| compound | symmetry | case | method | elastic strain energy [meV/atom] | mean in-plane stress σ$_∥$ (positive = tensile) [GPa] |
|---|---|---|---|---|---|
| In$_2$Al$_3$P$_4$Sb | R3m | (11-20) in-plane biaxial strain of +2% | r2SCAN meta-GGA | 8.943 | 2.888 |